Relaxed structures from a DFT study of Cd on In's site at the In core of the 90° Shockley partial in InP (F-43m)

They can include metastable forms and reference structures, such as a clean host or a free molecule. Learned potentials proposed many of the starting structures, and made any amorphous part.

The defect in the dipole's cell (CdIn287P288, charge +1), relaxed in r2SCAN:
576
Lattice="20.4103 -20.5032 0.021 22.9027 20.5032 -0.0398 0 0 16.707" pbc="T T T"
In 23.626 -16.66 0.017
In 18.701 -13.243 0.011
P 11.414 -10.675 0.026
P 18.674 -10.681 0.006
P 28.301 -7.256 -0.001
In 8.966 -6.355 0.02
In 30.701 -6.426 0.021
P 30.782 -3.86 0.007
P 37.697 -3.929 0
P 8.882 -3.792 0.021
In 3.978 -2.979 0.013
P 19.337 -0.457 -0.009
In 1.132 0.427 0.009
In 8.387 0.412 0.039
In 15.021 0.68 -0.003
P 36.88 2.933 -0.005
In 24.481 3.869 -0.016
P 17.413 6.434 -0.003
P 24.593 6.423 -0.008
P 31.88 6.358 0.04
In 34.305 7.245 -0.004
In 19.817 7.273 -0.009
In 27.017 7.27 0
P 12.649 9.8 -0.014
P 19.833 9.824 0.001
P 27.055 9.832 -0.005
In 15.042 10.634 0.03
In 22.232 10.69 -0.01
In 29.475 10.691 0.01
P 22.185 13.248 -0.014
P 29.453 13.257 -0.011
In 17.394 14.028 -0.004
In 24.591 14.104 -0.019
P 24.467 16.661 -0.034
In 19.644 17.493 -0.029
P 3.563 -0.44 0.078
In 31.865 3.779 0.113
P 15.007 13.18 0.087
In 33.186 -3.085 0.288
P 33.936 -0.615 0.903
P 36.008 -0.629 1.744
P 12.715 -3.749 1.949
Cd 11.554 0.628 1.919
In 12.661 -6.328 2.04
In 15.215 -2.993 2.044
P 30.05 -0.497 2.003
In 25.382 0.448 1.986
In 40.859 0.446 2.042
In 6.768 3.894 2.041
In 9.056 7.301 2.038
P 22.856 20.056 2.049
P 17.63 -17.51 2.092
In 20.041 -16.652 2.098
P 19.914 -14.098 2.095
P 27.084 -14.062 2.071
In 15.03 -13.275 2.101
In 22.32 -13.244 2.094
P 15.035 -10.695 2.097
P 22.286 -10.687 2.088
P 29.444 -10.663 2.078
In 31.855 -9.891 2.087
In 10.21 -9.776 2.119
In 17.462 -9.834 2.097
In 24.684 -9.823 2.089
P 31.844 -7.354 2.091
P 17.516 -7.264 2.099
P 24.72 -7.267 2.083
P 10.222 -7.19 2.11
In 19.943 -6.414 2.088
In 27.118 -6.418 2.083
P 20.095 -3.851 2.089
P 27.226 -3.86 2.072
P 5.242 -3.809 2.113
In 36.517 -3.141 2.103
In 22.522 -2.974 2.074
In 29.622 -3.037 2.091
In 7.665 -2.906 2.146
P 15.743 -0.45 2.101
P 22.937 -0.432 2.051
In 4.845 0.433 2.125
In 18.202 0.43 2.082
P 4.407 2.974 2.076
P 18.464 2.98 2.072
P 25.699 2.994 2.058
P 11.363 3.127 2.058
In 35.545 3.716 2.081
In 28.158 3.825 2.07
In 13.729 3.938 2.125
In 20.877 3.852 2.071
P 35.506 6.312 2.071
P 20.99 6.407 2.081
P 28.237 6.391 2.081
P 13.831 6.469 2.081
In 30.672 7.235 2.133
In 16.234 7.266 2.097
In 23.396 7.28 2.081
P 16.242 9.808 2.113
P 23.433 9.839 2.081
P 30.7 9.816 2.098
In 18.634 10.663 2.092
In 25.846 10.7 2.082
P 18.587 13.214 2.093
P 25.818 13.262 2.074
In 20.974 14.086 2.076
In 28.236 14.132 2.08
P 20.844 16.641 2.059
In 23.233 17.51 2.051
In 34.226 -6.536 2.222
P 7.326 -0.356 2.236
P 33.032 2.883 2.251
P 34.167 -3.999 2.41
In 32.353 0.416 2.65
P 12.32 -0.489 4.024
In 28.828 0.43 4.034
In 37.092 0.425 3.994
In 11.625 -2.946 4.134
P 26.442 -0.438 4.122
P 39.573 -0.439 4.059
In 1.159 0.432 4.148
In 21.754 0.437 4.148
In 39.293 3.833 4.133
In 24.49 3.856 4.146
P 10.239 6.531 4.144
P 24.447 16.651 4.144
In 19.644 17.526 4.134
P 21.235 -17.523 4.183
In 23.635 -16.664 4.187
P 16.277 -14.111 4.182
P 23.508 -14.11 4.182
In 18.698 -13.253 4.181
In 25.901 -13.251 4.176
P 11.418 -10.688 4.198
P 18.677 -10.692 4.178
P 25.853 -10.699 4.175
In 28.245 -9.862 4.171
In 13.833 -9.783 4.177
In 21.09 -9.837 4.176
P 21.14 -7.276 4.17
P 28.246 -7.322 4.173
P 13.858 -7.197 4.16
In 30.659 -6.589 4.185
In 16.303 -6.372 4.177
In 23.544 -6.407 4.168
In 9.024 -6.256 4.204
P 30.641 -4.066 4.164
P 37.708 -3.902 4.204
P 16.413 -3.797 4.174
P 23.685 -3.849 4.16
P 9.056 -3.65 4.215
In 3.949 -2.986 4.188
In 18.886 -2.981 4.165
In 26.09 -2.984 4.156
P 3.573 -0.441 4.164
P 19.302 -0.438 4.195
In 14.658 0.444 4.248
P 29.352 2.948 4.18
P 14.918 2.989 4.153
P 22.064 2.986 4.152
P 36.851 2.967 4.15
P 7.868 3.11 4.165
In 17.311 3.846 4.173
In 10.234 4.002 4.16
P 31.876 6.348 4.244
P 17.403 6.398 4.181
P 24.605 6.418 4.16
In 34.308 7.229 4.166
In 12.645 7.303 4.17
In 19.801 7.256 4.172
In 27.027 7.278 4.165
P 12.641 9.839 4.173
P 19.827 9.809 4.176
P 27.074 9.846 4.165
In 15.05 10.621 4.21
In 22.224 10.681 4.17
In 29.497 10.725 4.178
P 22.179 13.237 4.164
P 29.504 13.306 4.164
In 17.397 14.046 4.187
In 24.582 14.096 4.159
In 31.848 3.77 4.333
P 15.028 13.159 4.263
In 8.378 0.598 4.415
In 32.928 -3.123 4.488
P 32.253 -0.633 5.127
In 10.838 0.59 5.749
P 30.173 -0.629 5.946
P 36.128 -0.502 6.139
In 40.832 0.43 6.148
P 17.527 -7.257 6.248
P 20.099 -3.851 6.241
In 29.583 -3.123 6.237
In 22.523 -2.977 6.246
P 22.929 -0.435 6.233
In 25.343 0.462 6.23
P 25.678 3.005 6.244
P 11.417 3.054 6.194
In 20.889 3.845 6.245
In 28.121 3.854 6.24
P 13.829 6.432 6.241
In 9.048 7.307 6.244
In 23.401 7.27 6.25
P 25.802 13.241 6.246
In 20.976 14.097 6.249
In 28.216 14.101 6.246
P 20.84 16.655 6.227
In 23.229 17.523 6.23
P 22.867 20.074 6.193
P 17.604 -17.522 6.264
In 20.022 -16.666 6.269
P 19.903 -14.109 6.272
P 27.075 -14.06 6.284
In 22.311 -13.255 6.27
In 15.073 -13.232 6.272
P 15.053 -10.666 6.26
P 22.277 -10.696 6.267
P 29.442 -10.656 6.269
In 31.85 -9.869 6.288
In 10.214 -9.781 6.286
In 17.477 -9.82 6.262
In 24.674 -9.831 6.26
P 24.706 -7.276 6.26
P 31.844 -7.33 6.298
P 10.228 -7.196 6.286
In 19.951 -6.41 6.254
In 27.106 -6.444 6.263
In 12.67 -6.334 6.281
P 27.189 -3.891 6.257
P 5.201 -3.849 6.27
P 12.742 -3.754 6.301
In 36.51 -3.049 6.276
In 7.609 -2.928 6.279
In 15.235 -2.926 6.297
P 6.996 -0.437 6.328
In 4.627 0.423 6.306
In 18.119 0.433 6.303
P 4.375 2.98 6.269
P 18.483 2.976 6.253
In 35.64 3.839 6.281
In 6.742 3.893 6.274
In 13.799 3.883 6.252
P 20.997 6.403 6.255
P 28.226 6.413 6.261
P 35.556 6.399 6.257
In 16.225 7.256 6.273
In 30.659 7.261 6.308
P 16.241 9.802 6.296
P 23.432 9.828 6.255
P 30.696 9.833 6.273
In 18.635 10.653 6.265
In 25.843 10.682 6.254
P 18.596 13.203 6.266
In 34.237 -6.525 6.367
P 15.669 -0.388 6.411
P 33.218 2.938 6.432
P 34.192 -3.982 6.485
In 33.848 0.464 6.823
P 10.544 -0.453 8.089
P 26.634 -0.427 8.245
In 29.125 0.438 8.185
In 37.37 0.401 8.172
P 13.899 -7.251 8.34
P 21.137 -7.266 8.348
In 16.334 -6.409 8.346
In 23.545 -6.4 8.348
P 16.485 -3.852 8.334
P 23.691 -3.837 8.337
In 18.928 -2.994 8.34
In 26.098 -2.955 8.336
In 11.265 -2.92 8.277
P 19.375 -0.46 8.323
P 39.76 -0.453 8.285
In 21.774 0.443 8.316
P 36.88 2.932 8.348
P 7.925 2.983 8.336
P 22.071 2.99 8.336
P 29.385 2.978 8.308
P 15.004 3.107 8.335
In 39.296 3.846 8.328
In 10.279 3.906 8.293
In 17.376 3.91 8.343
In 24.489 3.869 8.335
P 24.596 6.422 8.345
P 10.246 6.453 8.311
In 34.305 7.243 8.349
In 12.645 7.264 8.328
In 19.833 7.289 8.346
P 12.645 9.802 8.34
P 27.051 9.826 8.349
In 22.238 10.697 8.344
P 29.438 13.242 8.343
P 22.185 13.253 8.339
In 17.394 14.029 8.349
In 24.589 14.105 8.335
P 24.457 16.66 8.319
In 19.645 17.494 8.324
P 21.214 -17.525 8.363
In 23.607 -16.658 8.37
P 16.281 -14.099 8.365
P 23.505 -14.099 8.363
In 18.702 -13.245 8.362
In 25.885 -13.198 8.355
P 11.416 -10.678 8.38
P 18.675 -10.683 8.355
P 25.868 -10.648 8.353
In 13.844 -9.819 8.359
In 21.089 -9.829 8.354
In 28.267 -9.801 8.352
P 28.299 -7.25 8.355
In 8.949 -6.378 8.375
In 30.701 -6.424 8.374
P 30.782 -3.859 8.361
P 37.698 -3.927 8.354
P 8.849 -3.823 8.377
In 3.965 -2.981 8.367
P 3.54 -0.443 8.431
In 1.114 0.425 8.363
In 8.159 0.408 8.416
P 17.441 6.45 8.355
P 31.879 6.357 8.393
In 27.018 7.267 8.353
P 19.842 9.837 8.355
In 15.04 10.634 8.384
In 29.471 10.68 8.364
P 15.007 13.181 8.441
In 14.532 0.595 8.527
In 31.864 3.779 8.466
In 33.187 -3.084 8.641
P 33.937 -0.614 9.257
In 12.05 0.605 9.82
P 36.01 -0.629 10.098
P 12.756 -3.732 10.288
In 25.397 0.45 10.335
P 17.627 -17.511 10.448
P 27.076 -14.059 10.426
P 22.283 -10.685 10.443
P 29.442 -10.665 10.431
In 31.852 -9.888 10.44
In 17.464 -9.839 10.447
In 24.68 -9.819 10.444
P 31.843 -7.352 10.445
P 17.522 -7.271 10.444
P 24.717 -7.262 10.437
In 19.946 -6.416 10.439
In 27.114 -6.411 10.437
In 12.673 -6.313 10.388
P 20.103 -3.853 10.435
P 27.222 -3.853 10.425
In 22.526 -2.971 10.425
In 29.621 -3.035 10.444
In 15.276 -2.941 10.396
P 15.921 -0.454 10.421
P 30.045 -0.494 10.356
P 22.96 -0.431 10.392
In 18.287 0.429 10.428
In 40.862 0.445 10.402
P 4.384 2.974 10.431
P 11.422 3.047 10.377
P 18.509 2.983 10.426
P 25.705 2.997 10.413
In 35.545 3.715 10.435
In 28.161 3.827 10.425
In 6.743 3.898 10.393
In 20.903 3.859 10.428
In 13.777 3.956 10.385
P 35.506 6.311 10.425
P 21.005 6.414 10.434
P 28.24 6.394 10.435
P 13.837 6.486 10.432
In 9.051 7.299 10.384
In 16.242 7.273 10.44
In 23.406 7.285 10.435
P 23.436 9.842 10.435
In 18.637 10.668 10.445
In 25.847 10.699 10.436
P 18.588 13.219 10.448
P 25.813 13.259 10.428
In 20.975 14.089 10.431
In 28.229 14.124 10.435
P 20.843 16.644 10.414
In 23.232 17.512 10.409
P 22.861 20.059 10.417
In 20.038 -16.652 10.457
P 19.912 -14.098 10.451
In 15.031 -13.279 10.456
In 22.317 -13.243 10.451
P 15.038 -10.701 10.452
In 10.215 -9.772 10.472
P 10.232 -7.185 10.459
P 5.224 -3.82 10.466
In 36.517 -3.141 10.457
In 7.646 -2.922 10.502
In 4.778 0.429 10.502
In 30.675 7.237 10.487
P 16.245 9.815 10.467
P 30.704 9.818 10.452
In 34.225 -6.535 10.575
P 7.229 -0.386 10.633
P 33.031 2.883 10.604
P 34.167 -3.998 10.763
In 32.351 0.416 11.002
P 12.34 -0.426 12.197
In 37.092 0.425 12.348
In 11.647 -2.895 12.443
P 39.572 -0.438 12.416
In 28.828 0.431 12.391
P 21.234 -17.522 12.543
In 23.633 -16.663 12.549
P 16.277 -14.111 12.539
P 23.506 -14.108 12.539
In 18.697 -13.253 12.537
In 25.897 -13.249 12.532
P 18.676 -10.692 12.533
P 25.851 -10.697 12.529
In 28.243 -9.859 12.522
In 13.834 -9.783 12.528
In 21.089 -9.835 12.532
P 21.139 -7.275 12.526
P 28.244 -7.319 12.525
P 13.863 -7.198 12.507
In 30.658 -6.588 12.539
In 16.314 -6.391 12.525
In 23.543 -6.403 12.524
In 9.033 -6.245 12.549
P 30.64 -4.065 12.517
P 16.44 -3.824 12.519
P 23.684 -3.845 12.515
In 3.949 -2.988 12.546
In 18.906 -2.988 12.518
In 26.089 -2.979 12.513
P 19.401 -0.456 12.533
P 26.44 -0.433 12.482
In 1.16 0.432 12.526
In 14.722 0.421 12.463
In 21.823 0.44 12.509
P 14.928 2.982 12.455
P 22.081 2.992 12.515
P 29.353 2.95 12.537
P 36.851 2.967 12.505
P 7.868 3.097 12.499
In 17.315 3.845 12.497
In 39.292 3.833 12.489
In 24.502 3.863 12.506
In 10.24 3.966 12.455
P 17.408 6.397 12.526
P 24.612 6.423 12.517
P 10.246 6.502 12.471
In 34.308 7.23 12.52
In 12.642 7.305 12.513
In 19.805 7.258 12.519
In 27.033 7.283 12.52
P 12.638 9.84 12.526
P 19.829 9.811 12.528
P 27.079 9.851 12.52
In 22.225 10.682 12.523
In 29.502 10.731 12.531
P 22.179 13.238 12.518
P 29.512 13.313 12.515
In 17.396 14.046 12.542
In 24.582 14.096 12.514
P 24.447 16.651 12.501
In 19.643 17.526 12.491
P 11.419 -10.686 12.552
P 37.708 -3.902 12.559
P 9.074 -3.637 12.555
P 3.575 -0.442 12.57
P 31.876 6.35 12.599
In 15.049 10.622 12.561
P 15.028 13.159 12.617
In 8.372 0.583 12.743
In 31.849 3.771 12.688
In 32.926 -3.122 12.842
P 32.252 -0.633 13.481
In 10.88 0.625 13.971
P 30.172 -0.629 14.301
P 36.125 -0.503 14.492
In 40.829 0.431 14.507
P 11.396 3.078 14.527
In 13.766 3.893 14.502
P 17.606 -17.521 14.621
In 20.025 -16.665 14.628
P 19.903 -14.107 14.629
P 27.083 -14.065 14.633
In 22.311 -13.254 14.628
In 15.072 -13.23 14.626
P 15.052 -10.664 14.614
P 22.276 -10.695 14.622
P 29.444 -10.661 14.612
In 31.851 -9.87 14.642
In 10.215 -9.775 14.639
In 17.478 -9.823 14.619
In 24.674 -9.83 14.615
P 17.528 -7.261 14.608
P 24.705 -7.275 14.614
P 10.23 -7.187 14.635
In 19.952 -6.413 14.613
In 27.105 -6.444 14.617
In 12.67 -6.322 14.617
P 20.103 -3.853 14.604
P 27.188 -3.891 14.611
P 5.217 -3.841 14.623
P 12.737 -3.737 14.623
In 29.582 -3.123 14.591
In 15.241 -3.004 14.634
In 22.528 -2.977 14.606
In 36.509 -3.05 14.63
In 7.63 -2.928 14.625
P 15.754 -0.459 14.615
P 22.943 -0.436 14.616
In 18.221 0.43 14.596
In 25.354 0.464 14.6
P 4.397 2.981 14.622
P 18.466 2.981 14.602
P 25.682 3.007 14.606
In 20.884 3.848 14.599
In 35.639 3.84 14.635
In 6.767 3.888 14.622
In 28.125 3.858 14.598
P 13.829 6.435 14.587
P 20.993 6.404 14.608
P 28.228 6.416 14.617
P 35.556 6.4 14.611
In 9.056 7.3 14.572
In 16.225 7.258 14.609
In 23.401 7.272 14.604
P 16.241 9.802 14.648
P 23.433 9.83 14.609
P 30.699 9.838 14.627
In 18.635 10.652 14.616
In 25.846 10.686 14.607
P 18.596 13.201 14.62
P 25.809 13.246 14.6
In 20.976 14.095 14.603
In 28.225 14.107 14.599
P 20.841 16.654 14.582
In 23.231 17.522 14.587
P 22.862 20.072 14.56
P 31.844 -7.331 14.651
In 34.236 -6.526 14.72
P 7.081 -0.429 14.728
In 4.692 0.429 14.687
In 30.661 7.265 14.663
P 34.191 -3.983 14.839
P 33.217 2.939 14.786
In 33.846 0.464 15.176
P 10.899 -0.35 16.405
In 29.128 0.437 16.544
In 37.365 0.401 16.525
In 11.296 -2.871 16.62
P 39.752 -0.455 16.638
P 26.638 -0.43 16.612
In 10.278 3.944 16.64
P 21.229 -17.523 16.716
P 16.28 -14.097 16.719
P 23.513 -14.101 16.715
In 25.895 -13.201 16.706
P 25.872 -10.652 16.704
In 13.841 -9.812 16.71
In 21.089 -9.829 16.71
In 28.272 -9.809 16.7
P 21.137 -7.267 16.706
P 13.889 -7.24 16.688
In 16.33 -6.417 16.704
In 23.546 -6.402 16.704
P 16.478 -3.854 16.701
P 23.693 -3.839 16.697
In 18.927 -3 16.697
In 26.1 -2.958 16.693
In 21.756 0.441 16.686
P 7.95 2.974 16.685
P 22.058 2.988 16.691
P 29.387 2.978 16.664
P 14.89 3.156 16.682
In 39.295 3.848 16.682
In 17.344 3.896 16.691
P 10.245 6.481 16.655
In 12.649 7.261 16.681
